Calculated properties

Task: estimate the r²SCAN result for Sc2TiRu5Si2 in P4/mbm, No. 127.
Answer: unscreened free-electron (Drude) plasma energy 3.30 eV, minimum unscreened ħω_p over polarizations 2.78 eV, lowest plasmon excitation energy 20.66 eV, solar energy absorption of an opaque layer 49 %, VLT (10 nm film) 18 % and energy width ΔE of the hyperbolic window 0.00 eV

Q: What does r²SCAN shifted to the HSE06 gap give for Ca2CuF8 in C2/m, No. 12?
A: The computed absorption threshold measured from the band-gap energy is 0.06 eV, the threshold energy for direct absorption of 10 per micrometer is 1.71 eV, the α at 589 nm (direct transitions only) is 2.3 per μm and the ideal PCE at 0.5 μm absorber thickness (direct transitions only) is 29.3 %.

Task: estimate the r²SCAN result for NbCr2 in P63/mmc.
Answer: avg. Bader charge (Nb) 0.78 e and avg. Bader charge (Cr) -0.39 e

Task: estimate the r²SCAN+U result for Na3Zn2NiF9 in P-3m1, No. 164.
Answer: shortest Ni–F bond length 1.98 Å, shortest Zn–F bond length 1.98 Å and shortest Na–F bond length 2.66 Å